Computed values

[r2SCAN+SOC] tetragonal AuZn4Ga intermetallic (P4/mmm), (110)-oriented surface, 9.7 Å thin film (remark: doubtful): density of states within about 0.2 eV of the Fermi energy = 0.255 states/eV per atom